With DFT (PBEsol), we obtain for Hf3Cu4Si2 (P-62m) a shear modulus G of 89 GPa and an E-modulus of 225 GPa.
Calculations on the (20-1) surface of Ti4C3 (C2/m) with r²SCAN+rVV10 yield a surface energy σ of 2.2 J m-2.
Calculations on Ga8HgN8O16Zn15 (P1) with B3LYP yield a calculated band gap of 2.6 eV.
Calculations on AlGeRe (I4mm) with r2SCAN meta-GGA yield a formation enthalpy of -0.3 eV per atom.
With derived from HSE06, and from the study of a defect (r²SCAN, against HSE06's band edges), we obtain for H at an interstitial site in Ruddlesden-Popper Ba2O4Zr (I4/mmm) an energy of formation of singly positively charged hydrogen with the Fermi energy at the hydrogen donor level of 1.54 eV.
With r2SCAN meta-GGA, we obtain for Al3GdNi2 (20-21) (P6/mmm) a surface energy σ of 1.7 J m-2.
Calculations on AgInMgSe3 (C222_1) with r²SCAN+rVV10 yield a total magnetic moment per atom of 0.0 Bohr magnetons per atom.
With r2SCAN meta-GGA, we obtain for ScPdZn (P-62m) a mass density of 7.01 g/cm3, an energy relative to competing phases of 30 meV atom⁻¹, an atomisation energy per atom of 3.91 eV per atom and a N(EF) of 0.77 per eV per atom.
With r2SCAN meta-GGA, we obtain for Co8Ga3Mn4Si (R-3m) a lowest E_f (antisite pair) of -0.13 eV.
With r²SCAN+rVV10, we obtain for ordered Ga0.25Al0.75N (001) (Pm) a surface energy σ of 2.4 J m-2.
Calculations on Cs4Ga2Se5 (P-1) with r²SCAN+rVV10 yield an elongation of the Wulff shape of 1.341, a flatness of the minimum-surface-energy crystal shape of 1.45, a proportion of the equilibrium particle surface occupied by the dominant facet type of 33 %, a weighted surface energy of the Wulff shape of 0.26 J m-2, an E_f of a 5 nm nanoparticle of -1.182 eV per atom and a Wulff shape sphericity Ψ of 0.86.
Calculations on Ag2GeHgS4 (Pna2_1) with r2SCAN meta-GGA yield a bulk elastic modulus of 57 GPa.
With r²SCAN+rVV10, we obtain for Ag2BaGe2 (I4/mmm) a shear modulus G of 37 GPa and an E-modulus of 95 GPa.
Calculations on BaLa5Te8 (I-4) with r²SCAN+rVV10 yield a mass density of 6.62 g/cm3, an energy relative to competing phases of 5 meV atom⁻¹, an atomisation energy per atom of 5.01 eV per atom and a N(EF) of 0.63 per eV per atom.
With r²SCAN+rVV10, we obtain for AsPSnZn (I2_12_12_1) a mass density of 5.10 g/cm3, an energy relative to competing phases of 5 meV atom⁻¹ and an atomisation energy per atom of 3.19 eV per atom.
With r2SCAN meta-GGA, we obtain for double perovskite LiBa2ReO6 (Fm-3m) a calculated band gap of 2.3 eV.